compound, symmetry, system, theory, remark, result
Gd2B4O9, P-1, "(100) surface, ending in O over half a plane of B, O, Gd, O and 3 O, from the bulk band edges", DFT-r2SCAN, -, electron affinity 1.89 eV
wolframite-type InVO4, P2/c, "O vacancy, site 4g at 0.29 0.4 0.04, in the growth that favours it most", r2SCAN with HSE06 band edges, further charges may be stable, formation energy with Fermi level at valence band top (charge +2) -3.22 eV; formation energy with Fermi level at valence band top (charge +1) -0.80 eV; formation energy with Fermi level at valence band top (charge 0) 1.80 eV